Simulation summary

| Formula | Space group | Case | Method | Band gap of the r2SCAN run from which G0W0 starts [eV] |
|---|---|---|---|---|
| MgMnF$_5$ | P$\bar{1}$ | start: r²SCAN | DFT (r2SCAN) | 1.20 |
| V$_2$SiO$_5$ | Fddd | start: r²SCAN | DFT (r2SCAN) | 0.74 |
| ZrVO$_4$ | P2/c | start: r²SCAN | DFT (r2SCAN) | 0.83 |
| chromic fluoride | R$\bar{3}$c | start: r²SCAN | DFT (r2SCAN) | 3.07 |
| Ca$_2$V$_3$O$_8$ | C2/m | start: r²SCAN | DFT (r2SCAN) | 0.40 |
| nickel orthogermanate | Fd$\bar{3}$m | start: r²SCAN | DFT (r2SCAN) | 2.37 |